With r²SCAN, we obtain for BiPb2TaO6 [I4/m, no. 87] (remark: without LO-TO splitting) a maximum zone-center phonon frequency (no LO-TO splitting) of 777 cm^-1. Calculations on MgGa6Al [P4/mmm, no. 123] with PET-OMat-S (machine-learned potential) (remark: without LO-TO splitting) yield a maximum zone-center phonon frequency (no LO-TO splitting) of 200 cm^-1. Calculations on BaCo3Cu2 [P6/mmm, no. 191] with MACE-MPA-0 (machine-learned potential) (remark: without LO-TO splitting) yield a maximum zone-center phonon frequency (no LO-TO splitting) of 220 cm^-1. Calculations on ZrNbGaC [P-6m2, no. 187] with PET-OMat-S (machine-learned potential) (remark: without LO-TO splitting) yield a maximum zone-center phonon frequency (no LO-TO splitting) of 608 cm^-1. With GGA-PBEsol, we obtain for TiAlBr6 [R-3, no. 148] (remark: without LO-TO splitting) a maximum zone-center phonon frequency (no LO-TO splitting) of 284 cm^-1. Calculations on Sc3Hf2TaIr6 [Cmmm, no. 65] with MACE-MPA-0 (machine-learned potential) (remark: without LO-TO splitting) yield a maximum zone-center phonon frequency (no LO-TO splitting) of 261 cm^-1. Calculations on AlB2-type tantalum diboride with BLYP (remark: without LO-TO splitting) yield a maximum zone-center phonon frequency (no LO-TO splitting) of 735 cm^-1. With GGA-PBEsol, we obtain for MgSc2Rh [P4/mmm] (remark: without LO-TO splitting) a maximum zone-center phonon frequency (no LO-TO splitting) of 242 cm^-1. With PET-OMat-S (machine-learned potential), we obtain for PbGe2SeTe2 [Cm, no. 8] (remark: without LO-TO splitting) a maximum zone-center phonon frequency (no LO-TO splitting) of 169 cm^-1. With GGA-PBEsol, we obtain for Cr5Ru3 [Cmmm, no. 65] (remark: without LO-TO splitting) a maximum zone-center phonon frequency (no LO-TO splitting) of 320 cm^-1. With PET-MAD-S 1.6 (machine-learned potential), we obtain for In2AlGa5P6Bi2 [Pm, no. 6] (remark: without LO-TO splitting) a maximum zone-center phonon frequency (no LO-TO splitting) of 434 cm^-1. Calculations on LaZn2GeSb [P4/nmm] with PET-OMat-S (machine-learned potential) (remark: without LO-TO splitting) yield a maximum zone-center phonon frequency (no LO-TO splitting) of 189 cm^-1. With BEEF-vdW, we obtain for W2MoNi [Fm-3m, no. 225] (remark: without LO-TO splitting) a maximum zone-center phonon frequency (no LO-TO splitting) of 220 cm^-1. With MACE-MPA-0 (machine-learned potential), we obtain for Ti3GaN2 [P6_3/mmc, no. 194] (remark: without LO-TO splitting) a maximum zone-center phonon frequency (no LO-TO splitting) of 543 cm^-1. With PET-OMat-S (machine-learned potential), we obtain for Sr3Fe2O4F2 [I4/mmm, no. 139] (remark: without LO-TO splitting) a maximum zone-center phonon frequency (no LO-TO splitting) of 759 cm^-1. Calculations on Ag6SbPTe6 [R3m] with MACE-MPA-0 (machine-learned potential) (remark: without LO-TO splitting) yield a maximum zone-center phonon frequency (no LO-TO splitting) of 263 cm^-1.